Computed values

formula	space group	system	theory	remark	result
α-quartz silicon(IV) oxide	-	interstitial Zn (Zn<sub>i</sub>), in the lowest form on its migration path	r2SCAN	a rival form or path lies close; not checked against measurements	relaxation volume ΔV<sub>rel</sub> of the 0 charge state 26.8 Å^3
gaseous VBr	-	name: vanadium monobromide	r²SCAN-D4//ωB97X-D3(BJ)	not checked against measurements; a ground state's spin is unsure	electron affinity E(optimized neutral) − E(optimized anion) 0.91 eV; first VDE of the corresponding monoanion 0.98 eV
gallium mononitride (GaN)	P6<sub>3</sub>mc	ordered alloy formed by replacing 1 out of every 8 N atoms with Si, wurtzite structure, neutral Ga8N7Si cell of symmetry P3m1, in tension along [0001], other stresses relaxed	RPBE	not checked against measurements; earlier instabilities weren't tested	ideal tensile strength (first maximum of the true stress) 16.2 GPa; critical engineering strain ε<sub>c</sub> at peak tensile stress 9.3 %; change in ideal tensile strength relative to the pure host -37.9 %
Y-substituted wurtzite GaN (33.3% cation-site substitution)	-	(0001) film at +2% biaxial strain, one quasi-random Ga32Y16N48 cell, uniform polarization reversal through the layered hexagonal structure	r²SCAN+rVV10	not checked against measurements	polarization switching barrier 253.4 meV per formula unit; ΔE(reversed − initial), same dopant site occupancy -0.3 meV per formula unit